Computed values

Crystal & Space group & Case & Method & Remark & Result \\
\hline
monoclinic Cu$_2$C$_2$N$_2$SeS & Pm, No. 6 & 3:3 superlattice & RS-DDH & - & theoretical band gap 3.87 eV \\
monoclinic AgLaPdPtAl$_2$ & P2/c, No. 13 & 2:2 superlattice & r²SCAN & - & mean distance from Pt to its 10 nearest neighbours 2.872 Å; mean distance from Pd to its 10 nearest neighbours 2.887 Å \\
Pt4Ag2InGa & P4/mmm & 2 + 2 superlattice & MACE-MPA-0 (machine-learned potential) & - & volume 16.5 Å³ per atom \\
hexagonal YAuO$_2$ & P6$_3$/mmc, No. 194 & - & GGA-PBEsol & doubtful & hole mass (harmonic mean over directions) 0.787 m_e \\